CsHfON (space group Pca2_1) / r²SCAN / effective electron mass in the c direction: 0.76 mₑ / electron mass parallel to the a-axis: 0.98 mₑ / electron effective mass along [010]: 8.5 mₑ
Y3Pd2PtSn3 (space group P-62m) / r²SCAN / modulus of rigidity: 53.0 GPa / Young modulus: 137 GPa / Poisson ratio: 0.29 / mass per unit volume: 8.76 g/cc / bulk modulus of elasticity: 108 GPa / A^U: 0.19
Sc5TiZn6 (space group Cmmm) / r²SCAN / ħω_p: 3.20 eV / RMS Fermi velocity: 3.27 ×10⁵ m/s / interconnect figure of merit ρλ: 17.4 ×10⁻¹⁶ Ω m² / minimum plasma energy ħω_p: 2.97 eV / maximum plasma frequency: 3.34 eV / resistivity × MFP along the best axis: 15.8 ×10⁻¹⁶ Ω m²
LaNi2Al3 (space group Cmcm) / r²SCAN (remark: metallic, and in good metals electrons carry most of the heat) / electron thermal conductivity ke at 300 K (WF law): 32 W/m·K / bulk modulus divided by modulus of rigidity: 1.72 / longitudinal acoustic velocity: 5.81 km s⁻¹ / speed of sound (transverse waves): 3.33 km s⁻¹ / average elastic wave velocity vm: 3.70 km s⁻¹ / θD: 429 K / minimum phonon thermal conductivity: 1.1 W/m·K